DFT results

splitting of surface-bound SiCl3OC(CH3)(CHC(CH3)(O)) into surface-bound acac and SiCl3 fragments on the NiSi2(111) slab terminated by silicon, acac: acetylacetonate
functional: harmonic transition-state theory on r2SCAN+rVV10//rev-vdW-DF2
remark: the same calculation in rev-vdW-DF2 missed its lab check on barriers; only an estimate, as no saddle converged
log10 of the backward rate constant in s⁻¹ (300 °C, per site at unit coverages): -2.0
log10 of the reaction probability per collision from the gas (300 °C): -2.3

polar o-ZrO2 with 6.25% of the cations replaced by Sm and 1.56% of the O sites left vacant as compensation, zero stress, one Zr30Sm2O63 special quasirandom structure (SQS)
functional: HSE06
remark: not checked against measurements
lattice constant a: 5.290 Å
lattice constant b: 5.079 Å
lattice constant c: 5.119 Å

amorphous In-Zn-O with In:Zn = 2:1, O atom (bonded to 2 In and 1 Zn; 2.61 Å from the defect) at interstitial H (charge +1; as a hydroxyl; nearest metals Zn at 2.7 Å, In at 2.7 Å, In at 2.9 Å, Zn at 3.0 Å and In at 3.2 Å)
functional: HSE06 on r2SCAN geometries
remark: such values missed their lab check; a learned potential made the glass
quadrupole coupling C_Q of ¹⁷O: 5.45 MHz

hafnium zirconate (HfZrO4) [Pc, monoclinic], defect pair of a H interstitial defect and a vacancy on the O sublattice, polar orthorhombic phase, Hf and Zr in alternate (001) planes, charge -2, spin 1/2, on the O site with 1 Hf and 2 Zr at a mean 2.11 Å, about C1 symmetry, nucleus: Zr with 1 H at 2.10 Å and 6 O at 2.10 to 2.75 Å, 3.17 Å from the atom with the most spin
functional: DD-PBE0 on HSE06 geometries
net spin on the atom (in its Voronoi cell): 0.270 electrons